First-principles data

At the r2SCAN level, oxygen vacancy (V_O) close to the interface between amorphous ZrO2 and amorphous Al2O3 (a-Al2O3 side, 0.9 Å from interface 1, local coordination 2 Al + 1 Zr) (remark: one site in one model; includes a wider rearrangement of the stack; not converged with the cell's size; a lower structure may be missing; the same calculation in HSE06 missed its lab check) shows a transition level above valence band of amorphous ZrO2 (+2/0) of 3.29 eV. At the ωB97M-V//ωB97X-D3(BJ) level, gaseous HfCl(OMe) (name: chloro(methoxo)hafnium) (remark: not checked against measurements; the spin-orbit correction may lower a closed shell slightly too much) shows a vertical ionization energy of 7.53 eV, an adiabatic ionization energy of 6.97 eV, a vertical electron affinity of 0.52 eV and an adiabatic electron affinity of 0.66 eV. According to LAK + Boltzmann transport with a constant relaxation time, In2Bi (space group P63/mmc) (r2SCAN lattice parameters and atomic positions) (remark: the same calculation in r2SCAN missed its lab check on Hall coefficients for a constant mean free path; without dispersion, so weakly bound layers or chains may lie too far apart; a component's sign depends on the scattering that is assumed) has an ordinary weak-field Hall coefficient at 295 K (negative if electron-like) (field along a) of -3.29 ×10⁻¹⁰ m³/C, an ordinary weak-field Hall coefficient at 295 K (negative if electron-like) (field along c) of 1.11 ×10⁻¹⁰ m³/C and an ordinary weak-field Hall coefficient at 295 K (negative if electron-like) (averaged over directions) of -1.83 ×10⁻¹⁰ m³/C. At the r2SCAN+rVV10 level, one Ru atom on free-standing monolayer InSe with one Se vacancy in the upper face (remark: this method missed its lab check) shows a binding energy (at its deepest site, against the free atom, positive if bound) of 6.25 eV, an energy relative to the free atom (at the transition state for passing through) of -2.08 eV, an energy relative to bulk Ru (at its deepest site) of 0.42 eV, an energy relative to bulk Ru (at the transition state for passing through) of 4.60 eV, an energy relative to an adatom on the pristine sheet (at its deepest site) of -4.85 eV and an energy relative to an adatom on the pristine sheet (at the transition state for passing through) of -0.68 eV.